First-principles data

Boltzmann equation in r2SCAN+U, with Mo's mass set to 27 run on Mo2MgO4 (space group Fd-3m, no. 227), temperature: 300, grain: 50, mass of: Mo, mass: 27.0 finished: mean width of the phonons, as a share of their frequency, at 300 K by the Boltzmann equation in r2SCAN+U, with one element's mass changed = 0.50 %, share of the lattice thermal conductivity that is tunnelling between modes at 300 K by the Boltzmann equation in r2SCAN+U, with one element's mass changed = 2.00 %, share of the heat-carrying phonons' scattering that is by four-phonon collisions at 300 K by the Boltzmann equation in r2SCAN+U, with one element's mass changed = 12.0 %, free path beyond which half of the heat is carried at 300 K by the Boltzmann equation in r2SCAN+U, with one element's mass changed = 85.2 nm
DFT (r2SCAN) run on Ta2Sb4O11 (space group P-1, no. 2) finished: net moment = 0.00 μB/atom
DFT (r2SCAN) run on AuSr2Ge3 (space group C2/m, no. 12) finished: density = 6.53 g/cm³, cohesive energy = 3.83 eV/atom, states at Fermi level = 0.139 per eV per atom
r2SCAN+rVV10 run on SnPb3 (space group P-4m2, no. 115) finished: ratio of the second-greatest to the greatest of the three principal plasma energies = 1, share of sunlight that a flat surface absorbs = 52 %, transmittance of daylight through a film 10 nm thick = 31 %, plasmonic quality −ε1/ε2 at 1550 nm = 0.00, reflectance at 1550 nm = 56 %, contrast of the reflectance between polarisations at 1550 nm = 1 points
DFT (PBEsol) run on Cu2HfGa (space group P63/mmc), (20-23) surface finished: work function = 4.39 eV
r2SCAN+rVV10 run on Pb7SCl12 (space group R-3, no. 148) finished: density = 4.78 g/cm³, energy above competing phases = 101 meV/atom, cohesive energy = 3.31 eV/atom
DFT (r2SCAN) run on Ti3Co2Ga3 (space group P-62m) finished: shear modulus = 84 GPa, Young's modulus = 212 GPa
hybrid DFT (HSE06) run on Cl (space group Cmce, no. 64) finished: computed least direct gap = 3.69 eV